compound & symmetry & system & method & result & experimental value \\
\hline
ThRh3CdS2 & R-3m & - & GGA-PBE & density 8.87 g/cm³; energy above competing phases 100 meV/atom; cohesive energy 5.13 eV/atom; states at Fermi level 0.39 per eV per atom & - \\
Ba4Bi2S & P21/c & - & GGA-PBE & density 5.24 g/cm³; cohesive energy 3.48 eV/atom & - \\
trivanadium heptaoxide (V3O7) & P-1 & - & r2SCAN+U & density 3.82 g/cm³ & V3O7 (C2/c): density = 3.61 g/cm³ \\
BiAl4Se5 & P1 & - & r2SCAN+rVV10 & density 4.55 g/cm³; cohesive energy 3.89 eV/atom & - \\
Mg2Ni20B7 & Fm-3m & - & r²SCAN & density 7.71 g/cm³; energy above competing phases 64 meV/atom; cohesive energy 5.04 eV/atom; states at Fermi level 0.27 per eV per atom & - \\
CN2S2Cl2 & Cmme & - & r2SCAN+D4 & density 2.05 g/cm³; energy above competing phases 237 meV/atom & - \\
PdRuF6 & R-3 & - & r2SCAN+rVV10 & density 5.27 g/cm³; energy above competing phases -45 meV/atom; cohesive energy 3.85 eV/atom & - \\
Y4Zr3O12 & P1 & - & r²SCAN & density 5.42 g/cm³; energy above competing phases 27 meV/atom; cohesive energy 7.38 eV/atom & - \\
Mn3CoNi2Sb3 & P3m1 & - & r²SCAN & density 7.73 g/cm³; energy above competing phases 18 meV/atom; cohesive energy 3.78 eV/atom; states at Fermi level 0.43 per eV per atom & - \\
plumboselite (Pb3O2(SeO3)) & Cmc21 & - & r2SCAN+rVV10 & density 8.02 g/cm³; cohesive energy 4.12 eV/atom & density = 7.98 g/cm³ (orthorhombic, X-ray density) \\
KLi2TlCl4 & I422 & - & r2SCAN+rVV10 & density 3.61 g/cm³; cohesive energy 3.36 eV/atom & - \\
lutetium tellurate (Lu2TeO6) & P321 & - & r²SCAN & density 8.09 g/cm³; energy above competing phases -86 meV/atom; cohesive energy 5.86 eV/atom & - \\
double perovskite La2FeCrO6 & R-3 & - & GGA-PBE & density 6.62 g/cm³; energy above competing phases 8 meV/atom; cohesive energy 6.20 eV/atom & - \\
Fr2ThCdPo4 & C2 & - & r2SCAN+rVV10 & density 6.88 g/cm³ & - \\
ZrFe2P2 & Pnma & NM calculation & r²SCAN & density 6.97 g/cm³; cohesive energy 5.18 eV/atom & - \\
Sc3C2Cl & P-3m1 & - & r²SCAN & density 3.58 g/cm³; energy above competing phases -62 meV/atom; cohesive energy 5.97 eV/atom & - \\